First-principles data

Ba2Zn2P3 (C2/m) | r2SCAN+rVV10 | one-dimensional rms displacement of Ba atoms at 298 K: 0.095 angstrom | one-dimensional rms displacement of Zn atoms at 298 K: 0.109 angstrom | one-dimensional rms displacement of P atoms at 298 K: 0.092 angstrom